Calculated properties

r2SCAN predicts that KCuO in I4/mmm, no. 139 (T = 300 K) has a lattice thermal conductivity within one 100 nm grain (a) of 2.2 W/(m K), a lattice thermal conductivity within one 100 nm grain (b) of 2.2 W/(m K) and a lattice thermal conductivity within one 100 nm grain (c) of 2.1 W/(m K).

r2SCAN predicts that Rh2S3 in R-3c (at 600 K) has a lattice thermal conductivity within one 100 nm grain (a) of 7.2 W/(m K), a lattice thermal conductivity within one 100 nm grain (b) of 7.2 W/(m K) and a lattice thermal conductivity within one 100 nm grain (c) of 7.6 W/(m K).

r2SCAN gives MoTeO6 in R-3, no. 148 (T = 600 K) a lattice thermal conductivity within one 100 nm grain (a) of 7.0 W/(m K), a lattice thermal conductivity within one 100 nm grain (b) of 7.0 W/(m K) and a lattice thermal conductivity within one 100 nm grain (c) of 8.8 W/(m K).

r2SCAN gives SrPO3F (strontium monofluorophosphate) in P21/c, no. 14 (T = 300 K) a lattice thermal conductivity within one 100 nm grain (a) of 1.7 W/(m K), a lattice thermal conductivity within one 100 nm grain (b) of 1.9 W/(m K) and a lattice thermal conductivity within one 100 nm grain (c) of 1.7 W/(m K).

r2SCAN+rVV10 gives MgZnTe2 in I-42d, no. 122 (T = 300 K) a lattice thermal conductivity within one 100 nm grain (a) of 4.1 W/(m K), a lattice thermal conductivity within one 100 nm grain (b) of 4.1 W/(m K) and a lattice thermal conductivity within one 100 nm grain (c) of 3.9 W/(m K).

r2SCAN+rVV10 gives HgZn3Se4 in Pmn21, no. 31 (T = 300 K) a lattice thermal conductivity within one 100 nm grain (a) of 1.7 W/(m K), a lattice thermal conductivity within one 100 nm grain (b) of 1.3 W/(m K) and a lattice thermal conductivity within one 100 nm grain (c) of 1.6 W/(m K).

r2SCAN+rVV10 gives Pb2CdO2Cl2 in C2/m (at 300 K) a lattice thermal conductivity within one 100 nm grain (a) of 1.5 W/(m K), a lattice thermal conductivity within one 100 nm grain (b) of 2.5 W/(m K) and a lattice thermal conductivity within one 100 nm grain (c) of 0.97 W/(m K).

r2SCAN+rVV10 predicts that BaSr2Bi2 in P-3m1, no. 164 (T = 300 K) has a lattice thermal conductivity within one 100 nm grain (a) of 0.98 W/(m K), a lattice thermal conductivity within one 100 nm grain (b) of 0.98 W/(m K) and a lattice thermal conductivity within one 100 nm grain (c) of 1.2 W/(m K).

r2SCAN+rVV10 predicts that BaO in P63/mmc (at 300 K) has a lattice thermal conductivity within one 100 nm grain (a) of 3.6 W/(m K), a lattice thermal conductivity within one 100 nm grain (b) of 3.6 W/(m K) and a lattice thermal conductivity within one 100 nm grain (c) of 6.4 W/(m K).

r2SCAN+U predicts that MnTi2O5 in Cmcm (at 300 K) has a lattice thermal conductivity within one 100 nm grain (a) of 5.4 W/(m K), a lattice thermal conductivity within one 100 nm grain (b) of 3.9 W/(m K) and a lattice thermal conductivity within one 100 nm grain (c) of 4.5 W/(m K).

r2SCAN gives MgSnTeO6 in P321, no. 150 (T = 600 K) a lattice thermal conductivity within one 100 nm grain (a) of 3.0 W/(m K), a lattice thermal conductivity within one 100 nm grain (b) of 3.0 W/(m K) and a lattice thermal conductivity within one 100 nm grain (c) of 2.9 W/(m K).

r2SCAN gives Gd2ZrO5 in Cmcm, no. 63 (T = 600 K) a lattice thermal conductivity within one 100 nm grain (a) of 3.8 W/(m K), a lattice thermal conductivity within one 100 nm grain (b) of 2.4 W/(m K) and a lattice thermal conductivity within one 100 nm grain (c) of 3.6 W/(m K).

r2SCAN+U predicts that MgNiPt2O6 in Cmmm, no. 65 (T = 600 K) has a lattice thermal conductivity within one 100 nm grain (a) of 7.0 W/(m K), a lattice thermal conductivity within one 100 nm grain (b) of 5.6 W/(m K) and a lattice thermal conductivity within one 100 nm grain (c) of 11 W/(m K).

r2SCAN+U predicts that BiCo2BP2O10 in P21/m, no. 11 (T = 300 K) has a lattice thermal conductivity within one 100 nm grain (a) of 2.2 W/(m K), a lattice thermal conductivity within one 100 nm grain (b) of 2.5 W/(m K) and a lattice thermal conductivity within one 100 nm grain (c) of 2.5 W/(m K).

r2SCAN+U predicts that Fe3(BO3)2 in Pnnm, no. 58 (T = 300 K) has a lattice thermal conductivity within one 100 nm grain (a) of 4.0 W/(m K), a lattice thermal conductivity within one 100 nm grain (b) of 3.6 W/(m K) and a lattice thermal conductivity within one 100 nm grain (c) of 2.9 W/(m K).

r2SCAN+rVV10 predicts that SnSeS in P63mc, no. 186 (T = 300 K) has a lattice thermal conductivity within one 100 nm grain (a) of 7.0 W/(m K), a lattice thermal conductivity within one 100 nm grain (b) of 7.0 W/(m K) and a lattice thermal conductivity within one 100 nm grain (c) of 0.73 W/(m K).

r2SCAN predicts that Sr2AuF6 in Cmce (at 300 K) has a lattice thermal conductivity within one 100 nm grain (a) of 1.8 W/(m K), a lattice thermal conductivity within one 100 nm grain (b) of 2.5 W/(m K) and a lattice thermal conductivity within one 100 nm grain (c) of 2.4 W/(m K).

r2SCAN gives In2HfO5 in Pnma, no. 62 (T = 300 K) a lattice thermal conductivity within one 100 nm grain (a) of 2.2 W/(m K), a lattice thermal conductivity within one 100 nm grain (b) of 2.4 W/(m K) and a lattice thermal conductivity within one 100 nm grain (c) of 1.8 W/(m K).

r2SCAN+U gives Ba4CoRe2O12 in R-3m, no. 166 (T = 300 K) a lattice thermal conductivity within one 100 nm grain (a) of 2.8 W/(m K), a lattice thermal conductivity within one 100 nm grain (b) of 2.8 W/(m K) and a lattice thermal conductivity within one 100 nm grain (c) of 1.9 W/(m K).

r2SCAN predicts that Sr3TiGe2O9 in P-3m1, no. 164 (T = 600 K) has a lattice thermal conductivity within one 100 nm grain (a) of 4.0 W/(m K), a lattice thermal conductivity within one 100 nm grain (b) of 4.0 W/(m K) and a lattice thermal conductivity within one 100 nm grain (c) of 3.8 W/(m K).

r2SCAN+U gives CoCO3 (cobaltous carbonate) in Pnma, no. 62 (T = 600 K) a lattice thermal conductivity within one 100 nm grain (a) of 2.7 W/(m K), a lattice thermal conductivity within one 100 nm grain (b) of 3.3 W/(m K) and a lattice thermal conductivity within one 100 nm grain (c) of 2.7 W/(m K).

r2SCAN predicts that Y2CSe in R3m (at 600 K) has a lattice thermal conductivity within one 100 nm grain (a) of 3.9 W/(m K), a lattice thermal conductivity within one 100 nm grain (b) of 3.9 W/(m K) and a lattice thermal conductivity within one 100 nm grain (c) of 3.1 W/(m K).

r2SCAN predicts that Na3WO4Cl in P4/nmm, no. 129 (T = 300 K) has a lattice thermal conductivity within one 100 nm grain (a) of 1.1 W/(m K), a lattice thermal conductivity within one 100 nm grain (b) of 1.1 W/(m K) and a lattice thermal conductivity within one 100 nm grain (c) of 0.86 W/(m K).

r2SCAN+rVV10 gives LaOI (lanthanum oxide iodide) in P4/nmm, no. 129 (T = 600 K) a lattice thermal conductivity within one 100 nm grain (a) of 3.1 W/(m K), a lattice thermal conductivity within one 100 nm grain (b) of 3.1 W/(m K) and a lattice thermal conductivity within one 100 nm grain (c) of 0.48 W/(m K).

r2SCAN+rVV10 gives CaLa2Se4 in I-42d, no. 122 (T = 600 K) a lattice thermal conductivity within one 100 nm grain (a) of 0.78 W/(m K), a lattice thermal conductivity within one 100 nm grain (b) of 0.78 W/(m K) and a lattice thermal conductivity within one 100 nm grain (c) of 0.82 W/(m K).